Q: What does DFT-PBEsol give for pyrochlore Y₂Mn₂O₇ (AFM, alternating (001) planes)?
A: The density is 5.557 g/cm³ and the mean distance to the nearest neighbour is 1.965 Å.

Task: estimate the r²SCAN+D3(BJ) result for CuBiSeCl₂ (Cmcm, #63).
Answer: density 6.197 g/cm³, mean distance to the nearest neighbour 2.612 Å, lattice constant a 4.102 Å, lattice constant b 12.71 Å, lattice constant c 8.683 Å and mean distance from the Se site to its 2 nearest neighbours 2.325 Å

Q: What does DFT-PBEsol give for ScGeInTe4 (I-4m2)?
A: The density is 6.123 g/cm³, the mean distance to the nearest neighbour is 2.867 Å, the lattice constant a is 5.892 Å, the lattice constant c is 11.61 Å and the mean distance from the In site to its 6 nearest neighbours is 2.960 Å.

Task: estimate the DFT-PBE result for Zr₂V₃N₅ (R-3m, #166).
Answer: density 6.670 g/cm³, mean distance to the nearest neighbour 2.143 Å, lattice constant a 3.073 Å, lattice constant c 37.01 Å and mean distance from the V site to its 6 nearest neighbours 2.104 Å

Q: What does DFT (r2SCAN) give for CsCl-type MgPd (Pm-3m, #221)?
A: The density is 6.915 g/cm³, the mean distance to the nearest neighbour is 2.732 Å, the lattice constant a is 3.155 Å and the mean distance from the Pd site to its 8 nearest neighbours is 2.732 Å.
Measurements on it find a = 3.17 Å (B2).

Task: estimate the DFT-PBE result for YBr₃ (yttrium bromide) (Pm-3m, #221).
Answer: density 3.136 g/cm³, mean distance to the nearest neighbour 2.792 Å, lattice constant a 5.583 Å and mean distance from the Br site to its 2 nearest neighbours 2.792 Å
In the lab, YBr3 (FeCl3 type, R-3) shows a density of 3.95 g/cm³.

Q: What does DFT (r2SCAN) give for PtF₂ (platinum difluoride) (P4₂/mnm, #136)?
A: The density is 9.246 g/cm³, the mean distance to the nearest neighbour is 2.035 Å, the lattice constant a is 4.677 Å, the lattice constant c is 3.828 Å and the mean distance from the Pt site to its 6 nearest neighbours is 2.210 Å.

Q: What does DFT-PBE give for ZrGeO4 (P4/nbm)?
A: The density is 5.951 g/cm³, the mean distance to the nearest neighbour is 1.877 Å, the lattice constant a is 5.176 Å, the lattice constant c is 4.746 Å and the mean distance from the Zr site to its 6 nearest neighbours is 2.225 Å.

Q: What does DFT (r2SCAN) give for HGaO2 (Pnnm)?
A: The density is 5.532 g/cm³, the mean distance to the nearest neighbour is 1.403 Å, the lattice constant a is 4.264 Å, the lattice constant b is 4.878 Å, the lattice constant c is 2.965 Å and the shortest distance from Ga to another atom is 1.991 Å.
In the lab, HGaO2 (phase not stated) shows a density of 5.23 g/cm³ (orthorhombic).

Q: What does rev-vdW-DF2 give for BNbO4 (Cmmm)?
A: The density is 4.877 g/cm³, the mean distance to the nearest neighbour is 1.606 Å, the lattice constant a is 5.030 Å, the lattice constant b is 6.330 Å, the lattice constant c is 3.587 Å and the mean distance from the Nb site to its 6 nearest neighbours is 2.060 Å.
Measurements on BNbO4 (zircon type, I41/amd) find a density of 5.27 g/cm³ (X-ray density).

Task: estimate the DFT-PBEsol result for ScInAl2O6 (R32) (R32 order with 100% unlike pairs).
Answer: density 4.981 g/cm³, mean distance to the nearest neighbour 1.963 Å, lattice constant a 5.133 Å and lattice constant c 27.16 Å

Q: What does DFT-PBE give for Hf₃Ge₃N₈ (R3, #146)?
A: The density is 7.536 g/cm³, the mean distance to the nearest neighbour is 1.909 Å, the lattice constant a is 10.12 Å, the lattice constant c is 6.447 Å and the mean distance from the Hf site to its 4 nearest neighbours is 2.036 Å.

Task: estimate the DFT-PBEsol result for In₃GaAl₂N₆ (P3m1, #156) (ordered P3m1 structure with 0% unlike-atom pairs).
Answer: density 5.847 g/cm³, mean distance to the nearest neighbour 1.978 Å, lattice constant a 3.325 Å and lattice constant c 32.75 Å

Q: What does rev-vdW-DF2 give for Pb₃C₂Ge (P3m1, #156)?
A: The density is 8.570 g/cm³, the mean distance to the nearest neighbour is 2.388 Å, the lattice constant a is 3.953 Å and the mean distance from the Pb site to its first shell of neighbours is 2.370 Å.

Q: What does DFT-PBEsol give for SbAlP2 (Cm)?
A: The density is 3.763 g/cm³, the mean distance to the nearest neighbour is 2.414 Å, the lattice constant a is 14.13 Å, the lattice constant b is 3.908 Å, the lattice constant c is 10.24 Å and the β of the conventional cell is 99.36 °.

Q: What does PBE+D3(BJ) give for AuAlCl₄ (C2/m, #12)?
A: The density is 4.396 g/cm³, the mean distance to the nearest neighbour is 2.397 Å, the lattice constant a is 11.61 Å, the lattice constant b is 3.455 Å, the lattice constant c is 7.052 Å and the β of the conventional cell is 102.4 °.

Q: What does DFT-PBEsol give for AuInS₂ (P3m1, #156)?
A: The density is 6.433 g/cm³, the mean distance to the nearest neighbour is 2.455 Å, the lattice constant a is 4.105 Å, the lattice constant c is 6.650 Å and the mean distance from the S site to its 4 nearest neighbours is 2.530 Å.

Task: estimate the DFT-PBEsol result for CuAl₃ (Cmmm, #65).
Answer: density 4.056 g/cm³, mean distance to the nearest neighbour 2.723 Å, lattice constant a 5.446 Å, lattice constant b 7.748 Å, lattice constant c 2.804 Å and mean distance from the Cu site to its 12 nearest neighbours 2.756 Å

Task: estimate the DFT-PBE result for KCr₃O₈ (C2/m, #12) (AFM, alternating (010) planes).
Answer: density 2.837 g/cm³ and mean distance to the nearest neighbour 1.779 Å

Q: What does DFT (r2SCAN) give for In₂Ga₂NAs₃ (R3m, #160)?
A: The density is 5.688 g/cm³, the mean distance to the nearest neighbour is 2.356 Å, the lattice constant a is 3.961 Å, the lattice constant c is 39.17 Å and the mean distance from the N site to its 4 nearest neighbours is 2.305 Å.

Q: What does DFT-PBE give for Ca2YInTe5 (P21)?
A: The density is 5.175 g/cm³, the mean distance to the nearest neighbour is 2.984 Å, the lattice constant a is 4.378 Å, the lattice constant b is 13.82 Å, the lattice constant c is 10.02 Å and the β of the conventional cell is 102.5 °.

Q: What does DFT-PBEsol give for Cs2InCoF6 (Fm-3m) (remark: doubtful)?
A: The density is 5.515 g/cm³ and the lattice constant a is 8.736 Å.

Task: estimate the DFT-PBEsol result for Ta₄CN (P-3, #147).
Answer: density 15.59 g/cm³, mean distance to the nearest neighbour 2.153 Å, lattice constant a 5.311 Å and lattice constant c 9.805 Å

Q: What does DFT-PBEsol give for CaBGeN (P4/nmm, #129)?
A: The density is 4.143 g/cm³, the mean distance to the nearest neighbour is 1.855 Å, the lattice constant a is 3.742 Å, the lattice constant c is 7.873 Å and the mean distance from the Ge site to its 8 nearest neighbours is 2.496 Å.